First-principles data

| compound | symmetry | method | calculated VBM–CBM gap [eV] |
|---|---|---|---|
| rhombohedral SrLa₂HfO₆ | #146 | DFT-HSE06 | 5.77 |